Simulation summary

Formula & Case & Functional & Remark & Binding energy of H relative to an interstitial H 1.8 Å into the amorphous Si3N4, E_F at the valence-band maximum of GaN (positive = bound) [eV] \\
\hline
an N dangling bond (backed by two Si and one Ga) with added H near the interface of Si3N4 on the polar faces of GaN & 1.4 Å into the amorphous Si3N4 from interface 1, the Ga face, (0001), of GaN against Si3N4 & HSE & one site in one model; the carrier is trapped on other atoms nearby; a lower structure may be missing; a form with H as a separate proton is probably lower; not checked against measurements & -1.57 \\